Simulation summary

With SOGGA, we obtain for v_Y[0] in CuYSrS3 (Cmcm) (simulation box of 36 atoms) a theoretical width of the largest electronic gap close to EF of 1.367 eV and a theoretical HOMO-LUMO gap of 0.000 eV.
Calculations on Pt_Ni in NiFe2Hf3 (P4/mmm) (1 out of 4) with DFT-PBEsol yield a ΔE_sub of -1.03 eV.
With DFT-HSE06, we obtain for the Pt8W (001) surface (I4/mmm) (thickness t = 5.8 Å) a density of states within about 0.2 eV of the Fermi energy of 0.583 states/eV per atom.
With DFT-r2SCAN, we obtain for the Al4Cu2Ir2Ru (100) surface (I-4m2) (thickness t = 8.1 Å) a theoretical bandgap of 0.00 eV.
With DFT-HSE06, we obtain for PdHfSi (Pnma) a theoretical HOMO-LUMO gap of 0.000 eV.
With DFT-HSE06, we obtain for the ordered Cd0.5Zn0.5O (110) surface (Cmc21) (thickness t = 9.1 Å) (remark: doubtful: the cells may differ in a second way, such as a distortion that only some of them made, so their differences needn't come from the stated change) a theoretical direct gap Eg,dir of 1.813 eV.
Calculations on B_i[0] in PtCaP (Pmc21) (simulation box of 24 atoms) with r²SCAN+D3(BJ) yield a theoretical HOMO-LUMO gap of 0.000 eV.
Calculations on Cu2ZnSnS4 (I-42m) with DFT-HSE06 yield a theoretical width of the largest electronic gap close to EF of 1.210 eV and a theoretical HOMO-LUMO gap of 1.210 eV.
Calculations on Pb2AcNaSe2S2 (Imm2) with DFT-r2SCAN yield a hole conductivity effective mass (directional harmonic mean) of 0.319 m_e and an energy of mixing ΔE_mix (reference states: NaAcPb2S4 and NaAcPb2Se4, both in space group I-4m2) of 6.873 meV per atom.
Calculations on the (11-20) surface of SrLaIr2Ga2 (P-3m1) (4.3 Å film) with DFT-r2SCAN yield a theoretical bandgap of 0.00 eV.
With DFT (LDA), we obtain for Co2Sc3Si4 (C2/m) (remark: doubtful: it includes the strain energy of another functional's geometry) a formation energy from the elements of -0.91 eV per atom.
Calculations on the Cd3Zr (111) surface (Pm-3m) (thickness t = 12.5 Å) with TM yield a density of states within about 0.2 eV of the Fermi energy of 0.909 states/eV per atom.
Calculations on Ga_Zn in AlZn2Pd3Zr3 (Cm) (1 out of 12) with DFT-r2SCAN yield a ΔE_sub of -0.62 eV.
With DFT-PBEsol, we obtain for the Pt2YCa (110) surface (P4/mmm) (thickness t = 4.9 Å) an electron work function of 2.94 eV.
With DFT-r2SCAN, we obtain for the RhRu5Ta6 (100) surface (C2/m) (thickness t = 12.5 Å) an electron work function of 4.53 eV.
With DFT-PBEsol, we obtain for the CuMg2As2O8 (001) surface (P-1) (thickness t = 6.2 Å) a highest spin moment of any atom of 0.610 μ_B.